Calculated properties

Formula & Space group & Case & Functional & Remark & Result \\
\hline
NbCrCN & R3m & Nb$_\text{Cr}^{0}$ center, 28-atom cell, μ$_i$ = μ$_i$(pure element) & SevenNet-l3i5 (machine-learned potential) & - & formation energy -1.38 eV \\
NaCaVO4 & Cmcm & Ti substituting for V, 1 in 4 & HSE06 & doubtful: the run may have ended in a false, metastable or unconverged electronic or spin state & theoretical maximum gap around the Fermi energy 4.053 eV; theoretical energy of the lowest unoccupied state relative to the highest occupied state 0.000 eV; maximum local spin moment 0.354 μB \\
Cu$_5$PtCo$_2$ & Cmmm & Zn$_\text{Co}$ center (next to 2 Co and 10 Cu), 1 of 8 replaced & HSEsol & doubtful & net μ$_{spin}$ per cell 14.14 μB \\
SnGa$_4$Pd$_3$La$_2$ & P-4m2 & H$_\text{i}^{0}$ center, 30-atom cell, μ$_i$ = μ$_i$(pure element) & r²SCAN & - & formation energy -0.07 eV \\